Simulation summary

r2SCAN+rVV10 gives the etch step (*N)2(*NH)SiF + HF(g) + HF(g) → (*N)(*NH)SiF2 + *NH + HF(g) (HF breaking the Si-N back bond (to *N), with a second HF as the proton's relay) on (0001)-oriented β-Si<sub>3</sub>N<sub>4</sub> capped with F and NH at respective areal densities of 6.0 and 6.0 per nm² (1.50 nm² supercell) (remark: the product has a lower form) a zero-point energy correction to the reaction energy from separated reactants to separated products of 0.12 eV.

RPBE on r2SCAN geometries predicts that an Re atom occupying an Ru site in amorphous Ru<sub>50</sub>Zr<sub>50</sub> (mean across local environments, one per site) (remark: not checked against measurements; a learned potential made the glass) has a substitutional defect formation energy (bulk Re and bulk Ru reservoirs) of 0.93 eV.

RPBE on r2SCAN geometries gives Mg diffusing by the vacancy mechanism in Ti<sub>2</sub>CN [I4<sub>1</sub>/amd] (alloy with ordered site occupancy, diffusing atom at a Ti lattice site, forming a pair with a missing Ti atom) (remark: not checked against measurements; activation energies built on it missed their lab check) a migration barrier in all three dimensions of 4.07 eV and a peak energy of the highest impurity–vacancy exchange step, measured from the most strongly bound impurity–vacancy pair of 3.14 eV.

DFT (r2SCAN) gives the Ti-S pair (Ti on Mo's site and S on Mo's site) in Mo [Im-3m] (108-site supercell, 2.75 Å apart, on lattice sites 3.15 Å apart, sharing 4 host neighbours) a relaxation volume difference ΔΩ<sub>rel</sub> (pair minus sum of isolated defects) of 0.8 Å3, a maximum host-atom displacement of 0.04 Å, a q<sub>Bader</sub>(Ti) of 1.19 e, a closest Ti-Mo contact of 2.74 Å, a displacement of Ti from the ideal lattice site of 0.00 Å and a q<sub>Bader</sub>(S) of -1.07 e.

DFT (r2SCAN) predicts that the nearest metal to an H on metal at an O vacancy holding two H (charge 0) in a-Ga-Zn-O (cation ratio Ga:Zn = 1:5) (remark: such values missed their lab check; a learned potential made the glass; most sites include a lasting rearrangement of the glass) has a ⁶⁷Zn QCC magnitude (C_Q), avg. of 10 sites where the metal is Zn of 21.9 MHz, a smallest magnitude of C_Q = e²qQ/h for ⁶⁷Zn among 10 sites where the species is Zn of 14.5 MHz, a maximum magnitude of the ⁶⁷Zn quadrupolar coupling constant C_Q over 10 sites where that atom is Zn of 45.0 MHz, a 1σ spread in the magnitude of C_Q(⁶⁷Zn) across 10 Zn sites of 10.9 MHz, a ⁷¹Ga nuclear quadrupole coupling constant C_Q (mean absolute value, 6 sites with Ga in that position) of 13.8 MHz and a magnitude of the weakest ⁷¹Ga NMR quadrupolar coupling C_Q among 6 such Ga sites of 6.7 MHz.

PBEsol ΔSCF on r2SCAN+rVV10 geometries predicts that a surface Zr atom (bonded to 6 O, and to N of the adsorbate; 0.9 Å below the adsorbate-free surface's top heavy atom; one of 2 alike) beside intact adsorbed SiH(NMe2)3 on bare (-111) surface of monoclinic ZrO<sub>2</sub> (coverage = 0.75/nm2) (remark: its lab check passed, but had no case like this; its calibration, in a metal, may not carry over; less sure, as electrons probably drifted into a level that the hole pulls down; less sure for a transition metal in a compound) has a Zr 3d5/2 core ionization energy (relative to the vacuum level of the surface with no adsorbate, calibrated using one experimental peak) of 186.15 eV.

a mean-field microkinetic model on optB88-vdW//rev-vdW-DF2 (worse than guessing on published processes) gives thermal ALD of Rh on Rh(111) from RhF6, then Al(CH3)3 (doses: 10 Pa for 2 s then 100 Pa for 10 s, with 5 s purges) (remark: this model missed its lab check; no growth of Rh, with solid C favoured; that may be false, as this functional puts deposition too far uphill) a net per-cycle Rh growth at 100 °C of 0.00 atoms/nm², a net per-cycle Rh growth at 200 °C of 0.00 atoms/nm² and a net per-cycle Rh growth at 300 °C of 0.00 atoms/nm².

rev-vdW-DF2//r2SCAN+rVV10 predicts that the removal of one surface atom as Nb(g) on initially clean Nb(110) after adsorption of 13.0 O atoms per nm² (surface unit cell of 0.92 nm²) (remark: not checked against measurements; an upper bound) has an energy cost of removal at the easiest site found, with any ligands abstracted from the surface of 7.32 eV.

DFT (r2SCAN) gives C on O's site next to Ca on Hf's site in monoclinic HfO2 [P21/c] (charge +2, on the O site with 3 Hf at 2.04 to 2.14 Å, atom: Ca with 6 O at 2.19 to 2.35 Å and 1 C at 2.52 Å, part of the defect) a ground-state partial charge on calcium from Bader analysis of 1.54 e.

PBEsol ΔSCF on r2SCAN+rVV10 geometries gives an O atom (in C3H11AlNO3; bonded to O and Al; accepting an H bond from O) of the adsorbed product of the step O-AlH2(NMe3)* + O3 → O-AlH(NMe3)(OOOH)* (earlier: AlH3(NMe3) binds at O-H and loses H as H2) on (101) surface of α-cristobalite SiO<sub>2</sub> with a single-silanol density of 4.9 nm⁻² (coverage = 0.61/nm2) (remark: its lab check passed, but had no case like this; the product may have lower forms; less sure, as electrons probably drifted into a level that the hole pulls down) an O 1s core ionization energy (relative to the vacuum level of the surface with no adsorbate, calibrated using one experimental peak) of 538.96 eV and an O 1s binding energy shift relative to the substrate peak of 1.02 eV.

B3LYP-D4/C-PCM predicts that the third transition state in the aqueous cleavage of the Si-Si bond of Si(NH2)3-SiH3 (a cluster model of silicon-rich nitride) by water (3 further explicit waters, in pure water, associative path; at this point: H transfer) has a r(Si–Si_leaving) of 4.103 Å and an unsigned wavenumber of the imaginary mode of 1034 cm⁻¹.

DFT (r2SCAN) gives Mg on B's site next to interstitial H in BN [F-43m] (charge 0, nearly C3v symmetry) a H–N bond length at the defect of 0.989 Å, a d(H···N) from the defect H to the closest acceptor it faces of 1.713 Å and a net μ<sub>spin</sub> of 0 μB.

LC-ωPBE-D3(BJ)/SMD//B3LYP-D4 gives solution-phase oxidation of the Ge-Ge linkage of GeH<sub>2</sub>(OH)-GeH<sub>3</sub> (a molecular cluster representing germanium) by H<sub>2</sub>O<sub>2</sub> together with HF in water (multi-step oxidation pathway, 3 extra explicit waters, 1 mol L⁻¹ pre-associated etchant) (remark: this method missed its lab check; ωB97M-V's barriers for Ge and SiGe are far above those from measured etch rates) an activation free energy at 25 °C (largest rise from the reactants or any earlier minimum) of 148.5 kJ/mol and a log₁₀(k<sub>TST</sub>/s⁻¹) per bond (25 °C, [preassociated etchant] = 1 M) of -13.2.

harmonic transition-state theory on optB88-vdW//rev-vdW-DF2 predicts that the reaction TiCpCl3* → Ti(cyclo[CCHCHCHCH])Cl3* + H* on Si-terminated C54-TiSi2(111) precovered with 13.9 H per nm² (1.36 nm² surface supercell) (remark: the same calculation in rev-vdW-DF2 missed its lab check on clean surfaces' barriers; the surface itself rearranges; the layer rearranges into a higher form than its reference, and a lower one may exist; may include a further rebuilding of the surface; no saddle was found on the path; may be too fast, as any rise to the separated fragments isn't counted) has a decadic logarithm of the forward rate coefficient in s⁻¹ at 200 °C of -2.2, a decadic logarithm of the forward rate coefficient in s⁻¹ at 300 °C of 0.4, a decadic logarithm of the forward rate coefficient in s⁻¹ at 400 °C of 2.2 and a base-10 logarithm of the reaction probability per incident gas molecule at 300 °C, if not blocked by the layer of -10.9.

r2SCAN+rVV10 gives Cl<sub>S</sub> in B1 lead sulphide a QTAIM charge of the Cl atom with the defect in the +1 charge state of -0.72 e.

r2SCAN+rVV10 predicts that a shorted capacitor of polar (Pca21) Hf0.5Zr0.5O2 (001) between Mo(110) electrodes (8 cation planes thick, ordered alloy, bcc Mo strained to fit the film, abrupt single-domain model, polarization counted from cubic fluorite, with W in place of the metal of the electrode's first plane at its top interface, polarized toward the top interface, at the interface that the polarization points away from) (remark: not checked against measurements) has a 2D density of O(film)···Mo(electrode) close contacts of 18.9 per nm², a minimum O(film)–Mo(electrode) interatomic distance d<sub>min</sub> of 2.07 Å, a mean contact distance d(O_film–Mo_electrode) of 2.18 Å, a 2D density of Hf(film)···Mo(electrode) close contacts of 12.6 per nm², a minimum Hf(film)–Mo(electrode) interatomic distance d<sub>min</sub> of 2.95 Å and a mean contact distance d(Hf_film–Mo_electrode) of 3.42 Å.

DFT (r2SCAN) predicts that Be on C's site in Si2CN4 [Aea2] (remark: this charge state isn't settled) has a d<sub>min</sub>(Be–N), q = +4 of 1.75 Å, a Be displacement from the ideal lattice site, charge state +4 of 3.53 Å, a d<sub>min</sub>(Be–N), q = +3 of 1.69 Å, a Be displacement from the ideal lattice site, charge state +3 of 3.05 Å, a d<sub>min</sub>(Be–N), q = 0 of 1.46 Å and a Be displacement from the ideal lattice site, charge state 0 of 0.41 Å.

DFT (PBEsol) predicts that rhodium monosilicide [P2<sub>1</sub>3] (B20 structure, tension along [100], transverse stresses relaxed) (remark: not checked against measurements) has a critical engineering strain ε<sub>c</sub> at peak tensile stress of 6.2 %.

DD-r2SCAN predicts that P<sub>O</sub> in monoclinic gallia (O site with 3 Ga ligands, mean bond length 1.91 Å, net spin moment 0 μB when the charge is +3 and 1 μB when it is +2, metastable geometry at charge +3) (remark: it has rearranged away from the named sites; a lower electronic state was found; one charge is never the lowest (negative U); one vibration describes it poorly; from an extrapolated curve; such values missed their lab check) has a Huang–Rhys factor in charge state +2, starting from the geometry of charge state +3 of 57.

DFT (r2SCAN) gives C at a vacancy of Au near Au on Al's site in gold dialuminide [Fm-3m] a Δr(C, nearest ideal Au site) of 0.82 Å.

HISS gives Ir on Ga's site in zinc-blende GaAs [F-43m] (net spin 0 μB at charge +2 and 1 μB at charge +1) (remark: such values missed their lab check) an E<sub>em</sub>^vert (e⁻ capture, initial q = +2) of 1.42 eV and a vertical hole photoionization energy of the defect in charge state +2 of 0.30 eV.

hybrid DFT (HSE06) predicts that the Ga<sub>Hf</sub>–V<sub>O</sub> complex in hafnium zirconate [Pc] (polar orthorhombic phase, Hf and Zr in alternate (001) planes, charge -2, spin 1/2, on the O site with 2 Hf and 1 Zr at a mean 2.11 Å, about C1 symmetry, nucleus: O with 2 Hf at 2.11 to 2.25 Å and 2 Zr at 2.16 to 2.20 Å, 2.2 Å from the atom with the most spin) has a ¹⁷O A-tensor eigenvalue of smallest magnitude of -2.50 MHz, a ¹⁷O principal hyperfine coupling constant (middle by magnitude) of -3.02 MHz, a largest-magnitude principal value of the ¹⁷O hyperfine tensor of -18.7 MHz and a core contribution to the ¹⁷O Fermi contact term of 3.54 MHz.

RPBE ΔSCF on r2SCAN+rVV10 geometries predicts that a Cl atom (bonded to Ti, and to W of the surface; one of 4 alike) of intact adsorbed TiCl4 on clean W(110) (coverage = 0.88/nm2) (remark: not checked against measurements; at best metastable, as a reacted form is lower) has a Cl 2p3/2 binding energy shift relative to Cl bonded to Ti in gas-phase TiCl<sub>4</sub> (work function of the adsorbate-free surface added) of -2.41 eV.

HSE06 on r2SCAN geometries predicts that an O atom (bonded to 1 In, 2 Ga and 1 Zn; 3.99 Å from the defect) at an O vacancy (charge +2; the missing O was bonded to 1 In and 2 Ga; nearest metals Ga at 1.9 Å, Ga at 2.3 Å, In at 2.5 Å, In at 3.0 Å and Ga at 3.2 Å) in amorphous In-Ga-Zn oxide (In:Ga:Zn = 2:3:1) (remark: such values missed their lab check; a learned potential made the glass) has a nuclear quadrupole coupling constant C_Q of ¹⁷O of 1.88 MHz.